Simulation summary

PBE predicts that t-zirconia has a second-order elastic constant C33 of 250.9 GPa, a second-order elastic constant C44 of 12.00 GPa and a VRH Poisson's ratio of 0.361. In the lab, ZrO2 (P42/nmc) shows a Poisson's ratio of 0.32 (tetragonal, ceramic).
PBEsol predicts that rhombohedral antimony (No. 166) (-1% biaxial strain in the (0001) plane) has an E_strain of 1.708 meV/atom and an avg. in-plane stress (+ = tension) of -0.858 GPa.
PET-MAD-S 1.6 (machine-learned potential) gives Pd2CuIn (No. 187) a formation energy per atom of -0.1 eV per atom.
PBE predicts that high quartz (silica) (-3% biaxial strain in the (0001) plane, other dimensions held) has an E_strain of 20.85 meV/atom and an avg. in-plane stress (+ = tension) of -8.235 GPa.